Calculated properties

Q: What does DFT (r2SCAN) give for CoHf<sub>2</sub>Mo (P4/mmm, No. 123)?
A: The reflectance at 450 nm is 48 %, the reflectance at 550 nm is 51 %, the reflectance at 633 nm is 50 % and the reflectance at 650 nm is 50 %.

Task: estimate the r2SCAN+rVV10 result for ScBi2 (I4/mmm).
Answer: reflectance at 450 nm 56 %, reflectance at 550 nm 56 %, reflectance at 633 nm 59 % and reflectance at 650 nm 60 %

Task: estimate the DFT (r2SCAN) result for BGeNi<sub>5</sub> (P4/mmm, No. 123).
Answer: reflectance at 450 nm 58 %, reflectance at 550 nm 62 %, reflectance at 633 nm 61 % and reflectance at 650 nm 61 %

Task: estimate the DFT (r2SCAN) result for LaSi<sub>6</sub>Y<sub>2</sub> (P6/mmm, No. 191).
Answer: reflectance at 450 nm 62 %, reflectance at 550 nm 67 %, reflectance at 633 nm 69 % and reflectance at 650 nm 70 %